DFT results

| Compound | Symmetry | System | Functional | Remark | Result |
|---|---|---|---|---|---|
| BiSb3SeTe5 | Cm | neutral Sb vacancy (site 3 of 3), 30-atom cell, from the pure elements | GGA-PBE | doubtful: it includes the strain energy of another functional's geometry | E_f 1.30 eV |
| ordered Sn0.5Si0.5O2 | Pmn21 | (100)-oriented surface, d_slab = 4.4 Å | PBEsol+D3(BJ) | - | ionization potential 6.90 eV |
| ordered Ba0.5Sr0.5NbO3 | Fm-3m | substitutional K on the Sr site, 1-in-4 replacement | GGA-PBE | - | lattice parameter along the a axis 8.182 Å; mean distance between the dopant and its 12 nearest neighbours 2.945 Å; volume change per atom -0.375 % |
| 3C-SiC | F-43m | (110) surface, 6.2 Å film, hydrogen-capped | GGA-PBEsol | - | electron affinity 2.82 eV |
| ordered PbS0.75Se0.25 | R-3m | (10-10)-oriented surface, d_slab = 3.6 Å | LDA | - | ionization potential 4.76 eV |
| ordered Hf0.75Ti0.25S2 | P-3m1 | 2D sheet, 3 layers thick | GGA-PBE | - | ionization potential 6.33 eV |
| Hf2ZrS4TeSe | Cm | - | r²SCAN+D3(BJ) | - | GH 21.88 GPa; Young's modulus (Voigt–Reuss–Hill average) 53.20 GPa; largest normal-mode wavenumber at the simulation cell's Brillouin-zone center 316.1 cm-1; ΔH_mix relative to Hf2ZrS4Se2 (C2/m) and Hf2ZrS4Te2 (C2/m) 3.281 meV atom⁻¹; νH 0.216 |
| Cs2CuNbSe4 | Fddd | (100)-oriented surface, d_slab = 5.7 Å | GGA-PBEsol | - | mean nearest-neighbour distance 2.656 Å; slab thickness d between the centres of the outermost atoms 6.400 Å; smallest interatomic separation 2.275 Å |
| Na4OBr2 | I4/mmm | (001) surface, 7.3 Å film | LDA | - | ionization potential 4.54 eV |
| GaAl2PAs2 | P3m1 | neutral Li interstitial, 24-atom cell, from the pure elements | PET-MAD-S 1.6 (machine-learned potential) | - | E_f -0.46 eV |
| Ge5Si5C2 | Pm | Ga substituting for Ge (site 2 of 5), 1 in 20 | GGA-PBEsol | - | lattice parameter along the a axis 6.406 Å; length of lattice vector b 3.616 Å; cell parameter along the c axis 9.219 Å; mean distance between the dopant and its 4 nearest neighbours 2.331 Å; volume change per atom -0.131 % |
| KBi2 | I41/amd | - | PBE+D4 | doubtful | density of states within about 0.4 eV of the Fermi energy 0.460 states/eV per atom |